Computed values

CaRuNiSi2 [I-4m2] by BEEF-vdW → density of states within about 0.2 eV of the Fermi level 0.381 states/eV per atom
NbCo<sub>2</sub>Al<sub>3</sub> [P4/mmm] by HSE06 → density of states within about 0.2 eV of the Fermi level 0.308 states/eV per atom